Calculated properties

Task: estimate the PBEsol result for hcp La in P63/mmc (+1.6% biaxial strain in the (0001) plane).
Answer: strain along the (0001) plane normal -1.097 %

Q: What does r2SCAN give for rhombohedral Al$_2$GaInO$_6$ in R3, no. 146?
A: The frequency of the lowest Γ-point optical mode (negative values denote imaginary frequencies) is 171.1 1/cm.

Q: What does LDA give for rock-salt magnesium selenide in Fm-3m, no. 225?
A: The hole eff. mass (directional harmonic avg.) is 0.573 m0.

Q: What does PBE give for cubic barium zirconium oxide (+2.4% (110) biaxial strain, out-of-plane dimension fixed)?
A: The mean nearest-neighbour (NN) spacing is 2.315 Å, the smallest first-neighbour distance of zirconium is 2.140 Å and the longest Zr–neighbour distance in the first coordination sphere is 2.165 Å.